DFT results

We ran HSE on Zn2Ge (space group No. 225) and found that its bulk modulus B is 68 GPa.